DFT results

α-cristobalite SiO2(101) at a surface fluorine coverage of 4.9 nm⁻², N atom (in C6H18N3Zr; bonded to 2 C and Zr, and to Si of the surface) of reacted Zr(NMe2)4 (split into C6H18FN3Zr (with F from the slab, on O and Si) and C2H6N (on Si)), coverage 0.61 per nm² | r²SCAN ΔSCF on r²SCAN+rVV10 geometries (remark: its lab check passed, but had no case like this; other products may be lower) | core-level N 1s binding energy (from the vacuum level of the adsorbate-free surface, calibrated to one measured line) 405.15 eV
clean β-Si3N4(0001) surface, surface N atom (bonded to 2 Si, and to Ti of the adsorbate; 0.2 Å below the adsorbate-free surface's top heavy atom) beside intact adsorbed Ti(OiPr)4, coverage 0.67 per nm² | HSE06 ΔSCF on r²SCAN+rVV10 geometries (remark: its lab check passed, but had no case like this; the surface is metastable, as it has a lower form) | core-level N 1s binding energy (from the vacuum level of the adsorbate-free surface, calibrated to one measured line) 402.54 eV | core-level N 1s binding-energy shift (relative to the substrate's own line) -0.12 eV
clean TiN(100) slab, surface N atom (bonded to 5 Ti, and to W of the adsorbate; level with the adsorbate-free surface's top heavy atom) beside the adsorbed product of the step WF6 → WF5* + F*, coverage 0.86 per nm² | r²SCAN ΔSCF on r²SCAN+rVV10 geometries (remark: its lab check passed, but had no case like this; the program warned about the relaxation's electronic state; the product may have lower forms) | core-level N 1s binding energy (from the Fermi level, calibrated to one measured line) 397.81 eV | core-level N 1s binding-energy shift (relative to the substrate's own line) 0.59 eV | initial-state part of the N 1s shift (relative to the substrate's own line) 0.52 eV | final-state (screening) part of the N 1s shift (relative to the substrate's own line) 0.07 eV
bare Si(100), with buckled dimers (p(2×2)), N atom (in C8H21N2Si; bonded to H, C and Si, and to Si of the surface) of reacted SiH2(NHtBu)2 (split into C8H21N2Si (on Si) and H (on Si)), coverage 0.42 per nm² | PBEsol ΔSCF on r²SCAN+rVV10 geometries (remark: its lab check passed, but had no case like this; other products may be lower) | core-level N 1s binding energy (from the vacuum level of the adsorbate-free surface, calibrated to one measured line) 404.68 eV
hydroxylated m-HfO2(-111) slab with 2.3 singly coordinated and 2.3 bridge-bonded OH groups per nm² of surface, N atom (in C10H24N3W; bonded to C and W) of the adsorbed product of the step O-H* + W(NtBu)2(NMe2)2 → O-W(NtBu)2(NMe2)* + HNMe2, coverage 0.76 per nm² | r²SCAN ΔSCF on r²SCAN+rVV10 geometries (remark: its lab check passed, but had no case like this; the product may have lower forms) | core-level N 1s binding energy (from the vacuum level of the adsorbate-free surface, calibrated to one measured line) 402.35 eV
bare Ge(100) p(2×2) surface with tilted dimers, N atom (in C8H24N4Ta; bonded to 2 C and Ta; N-C 1.44 to 1.46 Å, N-Ta 2.00 Å; one of 3 alike) of reacted Ta(NMe2)5 (split into C8H24N4Ta (on Ge) and C2H6N (on Ge)), coverage 0.78 per nm² | r²SCAN ΔSCF on r²SCAN+rVV10 geometries (remark: its lab check passed, but had no case like this; other products may be lower) | core-level N 1s binding energy (from the vacuum level of the adsorbate-free surface, calibrated to one measured line) 403.06 eV
clean AlN(10-10) slab, N atom (bonded to 2 C and Si, and to Al of the surface) of intact adsorbed SiH3(NMe2), coverage 1.08 per nm² | HSE06 ΔSCF on r²SCAN+rVV10 geometries (remark: its lab check passed, but had no case like this; at best metastable, as a reacted form is lower) | core-level N 1s binding energy (from the vacuum level of the adsorbate-free surface, calibrated to one measured line) 403.96 eV | core-level N 1s binding-energy shift (relative to the substrate's own line) 2.84 eV
clean MgO(100) slab, N atom (bonded to 2 C and Zr, and to Mg of the surface; N-C 1.46 Å, N-Zr 2.09 Å, N-surface Mg 2.45 Å) of intact adsorbed Zr(NMe2)4, coverage 0.71 per nm² | PBEsol ΔSCF on r²SCAN+rVV10 geometries (remark: its lab check passed, but had no case like this) | core-level N 1s binding energy (from the vacuum level of the adsorbate-free surface, calibrated to one measured line) 402.86 eV
θ-TaN(0001), with a full layer of NH in the places of the next N, surface N atom (bonded to H and 3 Ta, and to Hf of the adsorbate; 0.1 Å above the adsorbate-free surface's top heavy atom; one of 2 alike) beside the adsorbed product of the step N-H* + Hf(NMe2)4 → N-Hf(NMe2)3* + HNMe2, coverage 1.12 per nm² | RPBE ΔSCF on r²SCAN+rVV10 geometries (remark: its lab check passed, but had no case like this; an idealized termination; the program warned about the relaxation's electronic state; the slab is probably too thin, so it may be 0.4 eV off; the product may have lower forms) | core-level N 1s binding energy (from the Fermi level, calibrated to one measured line) 396.93 eV | core-level N 1s binding-energy shift (relative to the substrate's own line) -1.09 eV
clean Cu(111), N atom (bonded to H, N and C, and to Cu of the surface) of intact adsorbed tBuNHNH2, coverage 1.14 per nm² | r²SCAN ΔSCF on r²SCAN+rVV10 geometries (remark: its lab check passed, but had no case like this) | core-level N 1s binding energy (from the Fermi level, calibrated to one measured line) 400.55 eV
Ru(0001)-(2×2) with 0.25 ML of O in hcp sites, N atom (in C8H20N2Si; bonded to H, C and Si) of reacted SiH2(NHtBu)2 (split into C8H20N2Si (on O and Ru) and 2 × H (on Ru)), coverage 0.57 per nm² | r²SCAN ΔSCF on r²SCAN+rVV10 geometries (remark: its lab check passed, but had no case like this; other products may be lower) | core-level N 1s binding energy (from the Fermi level, calibrated to one measured line) 397.62 eV
monoclinic ZrO2(-111) hydroxylated to 4.5 bridged OH groups/nm², N atom (in C4H11N2Zr; bonded to 2 C and Zr, and to Zr of the surface) of the adsorbed product of the step O-Zr(NMe2)3* → O-Zr(NMe2)(NMeCH2)* + HNMe2 (earlier: Zr(NMe2)4 binds at O-H and loses NMe2 as HNMe2), coverage 0.75 per nm² | r²SCAN ΔSCF on r²SCAN+rVV10 geometries (remark: its lab check passed, but had no case like this; the product may have lower forms) | core-level N 1s binding energy (from the vacuum level of the adsorbate-free surface, calibrated to one measured line) 402.61 eV
clean h-La2O3(0001) surface, N atom (bonded to 2 C and Hf) of intact adsorbed Hf(NMe2)4, coverage 0.83 per nm² | r²SCAN ΔSCF on r²SCAN+rVV10 geometries (remark: its lab check passed, but had no case like this; a little less sure, as it converged slowly) | core-level N 1s binding energy (from the vacuum level of the adsorbate-free surface, calibrated to one measured line) 401.77 eV
non-crystalline Al2O3 carrying 7.2 OH per nm² of surface, N atom (bonded to C and Mo; accepting an H bond from O; one of 2 alike) of intact adsorbed Mo(NtBu)2(NMe2)2, coverage 0.45 per nm² | PBEsol ΔSCF on r²SCAN+rVV10 geometries (remark: its lab check passed, but had no case like this; one small patch, and a learned potential made the glass; the surface is metastable, as it has a lower form; at best metastable, as a reacted form is lower; a bond of the surface opens) | core-level N 1s binding energy (from the vacuum level of the adsorbate-free surface, calibrated to one measured line) 403.01 eV
amorphous InGaZnO4 with 6.9 OH per nm², N atom (in C12H33HfN4; bonded to H, 2 C and Hf) of reacted Hf(NEtMe)4 (turned into C12H33HfN4 (with H from the slab, on Ga and O)), coverage 0.43 per nm² | PBEsol ΔSCF on r²SCAN+rVV10 geometries (remark: its lab check passed, but had no case like this; one small patch, and a learned potential made the glass; the surface is metastable, as it has a lower form; other products may be lower) | core-level N 1s binding energy (from the vacuum level of the adsorbate-free surface, calibrated to one measured line) 404.44 eV
Si0.5Ge0.5(100)-p(2×2) (clean, asymmetric-dimer model), N atom (in C9H17HfN2; bonded to 2 C and Hf; one of 2 alike) of reacted HfCp(NMe2)3 (split into C9H17HfN2 (on Ge) and C2H6N (on Si)), coverage 0.82 per nm² | PBEsol ΔSCF on r²SCAN+rVV10 geometries (remark: its lab check passed, but had no case like this; one random arrangement of the alloy; other products may be lower) | core-level N 1s binding energy (from the vacuum level of the adsorbate-free surface, calibrated to one measured line) 403.25 eV